Simulation summary

Crystal & Symmetry & System & Theory & Remark & Result & experimental value \\
\hline
trigonal CdZn$_2$O$_3$ & No. 156 & In-for-Cd substitution (In$_{Cd}$) (site 2 of 2), substituted fraction x = 1/6 & PBEsol & - & lattice constant a 3.311 Å; lattice constant c 16.63 Å; mean distance from the doped site to its 4 nearest neighbours 2.066 Å; change in volume per atom -0.105 % & - \\
hexagonal TiSiC$_2$ & No. 186 & neutral Si-on-C antisite (Si$_{C}$) (next to 3 Si and 1 Ti), 32-atom supercell & PBE & - & theoretical widest gap near the Fermi level 0.311 eV; theoretical gap between filled and empty levels 0.311 eV & - \\
monoclinic Hf$_2$SnS$_6$ & No. 12 & - & optB88-vdW & - & mean electron mass 0.64 electron masses & - \\
tetragonal Sr$_4$Pd$_8$As$_4$BiSbP$_2$ & No. 107 & - & PBE & - & volume 21 Å³ per atom & - \\
rhombohedral ZnAl$_3$C$_3$ & No. 160 & - & PBEsol & - & lattice constant a 3.379 Å; lattice constant c 24.75 Å; density 3.711 g/cm³; mean distance to the nearest neighbour 1.990 Å; shortest distance between two atoms 1.969 Å & - \\
NbWS$_4$ & - & free-standing 2D crystal & PBE & - & density of states within about 0.4 eV of the Fermi level 0.434 states/eV per atom & - \\
monoclinic MnFe$_5$ & No. 10 & (100) facet, 9.6 Å thick film & PBEsol & doubtful & mean distance to the nearest neighbour 2.301 Å; distance between the film's outermost nuclei 8.542 Å; shortest distance between two atoms 2.131 Å & - \\
monoclinic HfTiO$_4$ & No. 4 & neutral O vacancy defect (Vac$_{O}$) (site 1 of 4), 24-atom supercell & r2SCAN & - & theoretical widest gap near the Fermi level 2.594 eV; theoretical gap between filled and empty levels 0.422 eV & HfTiO4 (orthorhombic, Pbcn): optical gap 3.42 eV (film, annealed, indirect allowed transition, XPS Hf:Ti 0.38:0.62, optical absorption) \\
η-TiNi$_3$ & - & - & PBE & - & energy of formation -0.5 eV per atom & formation enthalpy -140 kJ/mol (D024) \\
orthorhombic Ag$_2$Na$_2$OTe & No. 35 & - & SevenNet-0 (machine-learned potential) & doubtful: it relaxed to a cell whose proportions differ from the given one's by over 8% & volume 28 Å³ per atom & - \\
β-Sn & - & (100) facet, 17.3 Å thick film & PET-OMat-S (machine-learned potential) & - & surface energy 0.4 J/m² & Sn (I41/amd): mean surface energy 0.68 J/m² (at the melting point) \\
ε-Ti$_2$N & No. 136 & (100) facet, 9.9 Å thick film & LDA & - & density of states within about 0.2 eV of the Fermi level 1.079 states/eV per atom & - \\
MoPt2-type VNi$_2$ & - & (001) facet, 11.3 Å thick film & PW91 & doubtful: it includes the strain energy of another functional's geometry & surface energy 2.6 J/m² & - \\
Ti2CN & Pmmn & (010) surface, 4.2 Å film & SevenNet-0 (machine-learned potential) & - & surface energy 1.6 J/m² & - \\
Ba3Al3Si2Ge & R32 & - & MACE-MPA-0 (machine-learned potential) & - & bulk modulus 42 GPa & - \\
B3 MgO & - & - & HSE06@PBE & - & theoretical smallest direct gap 5.073 eV & MgO (rock-salt, Fm-3m): band gap 7.8 eV (approximate) \\
Ti4Al3Si5 & Cm & - & PBEsol & - & energy of formation -0.6 eV per atom & - \\
AlNbN2 & R-3m & neutral Nb vacancy, 28-atom cell & PW91 & - & density of states within about 0.4 eV of the Fermi level 0.250 states/eV per atom & - \\
rhombohedral Hg$_3$B$_2$O$_6$ & No. 167 & free-standing 2D crystal, 2L & HSE06@PBE & - & theoretical smallest direct gap 4.625 eV & - \\
rhombohedral Al$_2$PAs & No. 160 & neutral Li interstitial (Li$_{i}$), 28-atom simulation cell, with respect to the elemental phases & PBEsol & - & defect formation energy 0.2 eV & - \\
rhombohedral Al$_2$CS & No. 166 & - & PBEsol & - & lattice constant a 3.189 Å; lattice constant c 16.38 Å & - \\
wurtzite GaSb & - & (11$\bar{2}$0) facet, 8.8 Å thick film & PBE & - & surface energy 0.4 J/m² & - \\
orthorhombic Ti$_2$TaVO$_8$ & No. 25 & - & PBEsol & - & mean distance from Ta to its 5 nearest neighbours 1.926 Å & - \\
hexagonal ScAuSi & No. 187 & - & r2SCAN & - & energy of formation -0.8 eV per atom & - \\
orthorhombic Ti$_2$TaPd$_3$Ge$_3$ & No. 38 & - & LAK & - & density of states within about 0.4 eV of the Fermi level 0.512 states/eV per atom & - \\
SnBiSbS4 & R3m & - & rev-vdW-DF2 & - & energy of formation -0.4 eV per atom & - \\
GaAl4Sb5 & Cm & Hg substituting for Al (site 1 of 2), 1 in 12 & r²SCAN+rVV10 & doubtful: it includes the strain energy of another functional's geometry & substitution energy 1.1 eV & - \\
trigonal TiWAlC & No. 164 & Zn-for-Al substitution (Zn$_{Al}$), 25% Zn substitution & PBE & - & density of states within about 0.4 eV of the Fermi level 0.409 states/eV per atom & - \\
α-GeTe & - & Ga-for-Ge substitution (Ga$_{Ge}$), substituted fraction x = 1/16 & LDA & doubtful: it includes the strain energy of another functional's geometry & substitution energy 0.0 eV & - \\
Ni & Fm-3m & (111) surface, 8.0 Å film & r2SCAN & - & work function 4.9 eV & work function 5.3 eV ((111) face) \\
In2Ga4ScAlO12 & P1 & - & PBE0+D3(BJ)-ATM & doubtful: it includes the strain energy of another functional's geometry & energy of mixing from InGa2AlO6 and InGa2ScO6 in the Cm structure 5.586 meV/atom & - \\
hexagonal LiYGa$_4$ & No. 187 & neutral Y-on-Ga antisite (Y$_{Ga}$) (7-fold site), 36-atom simulation cell, with respect to the elemental phases & MACE-MPA-0 (machine-learned potential) & - & defect formation energy 1.5 eV & - \\